LAK on r2SCAN geometries predicts that an O atom (bonded to 1 In and 2 Ga; 3.43 Å from the defect) at interstitial H (charge -1; as H on metal; nearest metals Ga at 1.8 Å, In at 2.0 Å, In at 2.1 Å, Ga at 3.0 Å and Ga at 3.6 Å) in amorphous In-Ga oxide (In:Ga = 1:2) (remark: such values missed their lab check; a learned potential made the glass; usually not the lowest form at this charge) has a ¹⁷O quadrupolar coupling constant C_Q of 4.78 MHz. LAK on r2SCAN geometries gives an O atom (neighbours Ga at 1.86 Å (which has 3 O), Zn at 1.99 Å (4 O), In at 2.09 Å (5 O); 2.78 Å from the defect) at an O vacancy (charge 0; the missing O was bonded to 2 Ga and 1 Zn; nearest metals Ga at 1.3 Å, Ga at 1.5 Å, Zn at 3.1 Å, Ga at 3.9 Å and In at 3.9 Å) in low-density a-InGaZnO4 (ρ = 5.24 g/cm³) (remark: such values missed their lab check; a learned potential made the glass) a ¹⁷O quadrupolar coupling constant C_Q of 5.12 MHz and an EFG asymmetry parameter η of 0.27. LAK on r2SCAN geometries predicts that an O atom (bonded to 3 In; 2.77 Å from the defect) at an O vacancy (charge +2; the missing O was bonded to 2 In and 1 Zn; nearest metals In at 2.4 Å, Zn at 2.6 Å, In at 2.8 Å, In at 3.0 Å and In at 3.1 Å) in amorphous In-Zn oxide (In:Zn = 2:1) (remark: such values missed their lab check; a learned potential made the glass) has a ¹⁷O quadrupolar coupling constant C_Q of 2.64 MHz. r2SCAN predicts that an O atom (bonded to 3 In and 1 Zn; 3.06 Å from the defect) at an O vacancy (charge 0; the missing O was bonded to 2 In and 1 Zn; nearest metals In at 1.2 Å, In at 2.1 Å, Zn at 2.2 Å, Zn at 3.1 Å and In at 3.4 Å) in amorphous In-Zn oxide (In:Zn = 5:1) (remark: such values missed their lab check; a learned potential made the glass) has a ¹⁷O quadrupolar coupling constant C_Q of -1.53 MHz and an EFG asymmetry parameter η of 0.74. HSE06 on r2SCAN geometries predicts that an O atom (bonded to 2 In and 2 Zn; 3.88 Å from the defect) at interstitial H (charge +1; as a hydroxyl; nearest metals Zn at 2.5 Å, Zn at 2.5 Å, In at 2.7 Å, In at 2.7 Å and In at 2.7 Å) in a-InGaZnO (In:Ga:Zn = 1:1:2) (remark: such values missed their lab check; a learned potential made the glass; includes a lasting rearrangement of the glass; the sign means little, as η is near 1) has a ¹⁷O quadrupolar coupling constant C_Q of 1.32 MHz. HSE06 on r2SCAN geometries gives an O atom (bonded to 3 Ga; 2.57 Å from the defect) at an O vacancy holding two H (charge +2; as one H on metal and a hydroxyl; the missing O was bonded to 1 In, 1 Ga and 1 Zn; nearest metals Ga at 2.1 Å, Zn at 2.2 Å, In at 2.7 Å, Ga at 2.8 Å and Zn at 3.1 Å) in a-InGaZnO (In:Ga:Zn = 1:4:1) (remark: such values missed their lab check; a learned potential made the glass) a ¹⁷O quadrupolar coupling constant C_Q of 4.51 MHz. r2SCAN predicts that an O atom (bonded to 1 In, 1 Ga and 1 Zn; 2.72 Å from the defect) at interstitial H (charge -1; as a hydroxyl; nearest metals Ga at 2.5 Å, In at 2.7 Å, Ga at 2.9 Å, In at 2.9 Å and Ga at 3.1 Å) in a-InGaZnO (In:Ga:Zn = 2:3:1) (remark: such values missed their lab check; a learned potential made the glass; metals trap two of the electrons, and in HSE06 such forms are almost never as stable as charge +1) has a ¹⁷O quadrupolar coupling constant C_Q of 4.15 MHz and an EFG asymmetry parameter η of 0.59. LAK on r2SCAN geometries gives an O atom (bonded to 2 In and 2 Zn; 3.41 Å from the defect) at an O vacancy (charge 0; the missing O was bonded to 2 In and 2 Zn; nearest metals In at 1.6 Å, In at 1.9 Å, Zn at 2.3 Å, Zn at 2.7 Å and Zn at 2.9 Å) in amorphous In-Ga-Zn oxide (In:Ga:Zn = 5:1:6) (remark: such values missed their lab check; a learned potential made the glass) a ¹⁷O quadrupolar coupling constant C_Q of 1.96 MHz. r2SCAN predicts that an O atom (bonded to 1 In, 1 Ga and 1 Zn; 2.78 Å from the defect) at an O vacancy with one H 2.3 Å away (charge -1; as H on metal; the missing O was bonded to 1 In, 2 Ga and 1 Zn; the metals nearest to the vacant site are Ga at 1.6 Å, In at 1.7 Å, Ga at 2.5 Å, Zn at 2.6 Å and In at 3.7 Å) in amorphous In-Ga-Zn oxide (In:Ga:Zn = 1:2:1) (remark: such values missed their lab check; a learned potential made the glass; metals trap two of the electrons, and in HSE06 such forms are almost never as stable as charge +1) has a ¹⁷O quadrupolar coupling constant C_Q of 4.16 MHz and an EFG asymmetry parameter η of 0.48. r2SCAN gives an O atom (bonded to 1 In and 2 Zn; 3.81 Å from the defect) at two interstitial H from a split H2 (charge 0; as one H on metal and a hydroxyl; the metals nearest to either H are Zn at 1.6 Å, Zn at 2.3 Å, Zn at 2.4 Å, Zn at 2.4 Å and Zn at 2.6 Å) in indium zinc oxide (amorphous, 1 In per 3 Zn) (remark: such values missed their lab check; a learned potential made the glass) a ¹⁷O quadrupolar coupling constant C_Q of 2.42 MHz and an EFG asymmetry parameter η of 0.75. HSE06 on r2SCAN geometries predicts that an O atom (bonded to 2 Ga and 2 Zn at 1.89 to 2.28 Å) (the lower in coupling of 2 such) in gallium zinc oxide (amorphous, 1 Ga per 1 Zn) (melt-quench model no. 4, without defects) (remark: such values missed their lab check; a learned potential made the glass; the sign means little, as η is near 1) has a ¹⁷O quadrupolar coupling constant C_Q of 3.12 MHz. r2SCAN gives an O atom (bonded to 1 In and 3 Zn; 3.28 Å from the defect) at an O vacancy holding one H (charge -1; as H on metal; the missing O was bonded to 1 In and 3 Zn; nearest metals Zn at 1.7 Å, Zn at 1.9 Å, In at 2.1 Å, Zn at 2.6 Å and Zn at 2.9 Å) in indium zinc oxide (amorphous, 1 In per 5 Zn) (remark: such values missed their lab check; a learned potential made the glass; it may ionize in a larger cell; metals trap two of the electrons, and in HSE06 such forms are almost never as stable as charge +1) a ¹⁷O quadrupolar coupling constant C_Q of -2.26 MHz and an EFG asymmetry parameter η of 0.57.